DFT results

1. Ba₃Zn₂P₄(010) slab (#12), 4.3 Å film: HSE03 valence band maximum below the vacuum level 2.50 eV
2. GaAlBAs₃(010) slab (#8), 9.4 Å film: sX-LDA valence band maximum below the vacuum level 5.58 eV
3. PtSSe (#12), sheet, 3 layers: r²SCAN valence band maximum below the vacuum level 5.55 eV
4. ordered Mg₀.₂₅Zn₀.₇₅S(010) slab (#8), 3.8 Å film: r²SCAN valence band maximum below the vacuum level 6.63 eV
5. cesium tetrafluoroarsenite(100) slab (#5), 19.0 Å film: GGA-PBEsol valence band maximum below the vacuum level 6.88 eV
6. BaH₄O₂Br₂(001) slab (#15), 7.6 Å film: r²SCAN valence band maximum below the vacuum level 6.75 eV
7. ordered PdTe₀.₅SeS₀.₅(100) slab (#4), 6.1 Å film: HSE (remark: doubtful: this k-mesh is coarse for a metal) valence band maximum below the vacuum level 5.50 eV
8. MgZrN₂(110) slab (#141), 7.9 Å film: HSE valence band maximum below the vacuum level 4.19 eV
9. SrCuP (P-6m2), (11-20) surface, 6.1 Å film: r²SCAN valence band maximum below the vacuum level 3.53 eV
10. Pt₃SSe₂Te₃ (#8), sheet, 1 layer: OFR2 (remark: doubtful) valence band maximum below the vacuum level 5.79 eV
11. Cd₃SnSe₄(100) slab (#121), 9.4 Å film: r²SCAN valence band maximum below the vacuum level 5.42 eV
12. scheelite SrWO4 (I41/a), (101) surface, 9.8 Å film: GGA-PBEsol valence band maximum below the vacuum level 5.85 eV
13. ordered Sn₀.₅Ge₀.₂₅Si₀.₂₅(110) slab (#122), 8.6 Å film, hydrogen-capped: r²SCAN valence band maximum below the vacuum level 4.66 eV
14. AsSe₂ (#5), sheet, 2 layers: TASK (remark: doubtful) valence band maximum below the vacuum level 5.33 eV
15. cesium tetrahydridoborate(001) slab (#216), 10.8 Å film: r2SCAN+D3(BJ) valence band maximum below the vacuum level 6.70 eV
16. SrSn₂Te₃(010) slab (#12), 20.5 Å film: GGA-PBEsol valence band maximum below the vacuum level 4.90 eV
17. Ba₂H₃I(112̄0) slab (#164), 8.9 Å film: HLE16 valence band maximum below the vacuum level 4.87 eV
18. SrCoSeO₆(112̄0) slab (#149), 9.7 Å film: GGA-PBEsol (remark: doubtful) valence band maximum below the vacuum level 6.04 eV
19. ordered Mg₀.₂Cd₀.₂Zn₀.₆Te(112̄0) slab (#160), 4.4 Å film: vdW-DF2 valence band maximum below the vacuum level 5.71 eV
20. hexagonal perovskite cesium trichlorovanadate(II), (112̄0) slab, 7.2 Å film: r2SCAN+rVV10 (remark: not the ground state) valence band maximum below the vacuum level 3.58 eV
21. barium sulphate(100) slab (#62), 13.3 Å film: r2SCAN+D3(BJ)-ATM valence band maximum below the vacuum level 5.25 eV
22. InRhF₆ (#12), sheet, 3 layers: rVV10 valence band maximum below the vacuum level 7.52 eV
23. SnZnO₂(010) slab (#6), 5.1 Å film: GGA-PBEsol valence band maximum below the vacuum level 5.02 eV
24. HfTeHI (#160), sheet, 1 layer: SCAN (remark: doubtful) valence band maximum below the vacuum level 4.49 eV
25. ZnIn₄P₄S(112̄0) slab (#160), 4.1 Å film: HSE12s valence band maximum below the vacuum level 5.88 eV
26. InB2P2As (P3m1), (11-20) surface, 7.0 Å film: r²SCAN valence band maximum below the vacuum level 5.15 eV
27. GaAlP2 (P21/m), (001) surface, 6.4 Å film: r²SCAN valence band maximum below the vacuum level 5.80 eV
28. Ba₂HgAsSb(100) slab (#11), 15.3 Å film: r²SCAN valence band maximum below the vacuum level 3.11 eV
29. CoPbO₆At(112̄0) slab (#149), 5.2 Å film: r2SCAN+rVV10 valence band maximum below the vacuum level 5.88 eV
30. Hf2ZrS4Se2, sheet: r2SCAN+D3(BJ)-ATM valence band maximum below the vacuum level 6.27 eV
31. orthorhombic perovskite scandium orthoaluminate(100) slab, 10.4 Å film: WC valence band maximum below the vacuum level 6.47 eV
32. TlCuSe (#129), sheet, 1 layer: HSE12s valence band maximum below the vacuum level 3.53 eV